Simulation summary

* CsKTeF6 in P312, #149, +1.2% shear, axes [0001] and [11-20]: DD-RSH-CAM computed electronic band gap 8.43 eV
* palladium indium germanide (Pd6InGe) in I4/mmm, #139, lattice parameters set to Au6InGe values: BEEF-vdW computed electronic band gap 0.00 eV
* Ag2AuCu5 in Amm2, at 15 GPa: r2SCAN+D3(BJ) computed electronic band gap 0.00 eV
* ordered Sc2Si0.5Ge0.5O5 in I-4m2, #119: hybrid DFT (HSE06) computed electronic band gap 4.59 eV
* tricopper silicide (Cu3Si) in Fm-3m, #225, lattice parameters set to Fe3Si values: TM computed electronic band gap 0.00 eV
* cobalt monosilicide (CoSi) in C2/m, #12: hybrid DFT (HSE06) computed electronic band gap 0.00 eV
* ordered In0.875Ga0.125Se0.5S0.5 in P3m1, #156, uniaxial ε_[0001] = +1.5%, ε⊥ = 0: HSE06+D3 computed electronic band gap 1.54 eV
* intermetallic Ru5CoNi2 in I4/mmm, #139, under 16 GPa: LDA (VWN) computed electronic band gap 0.00 eV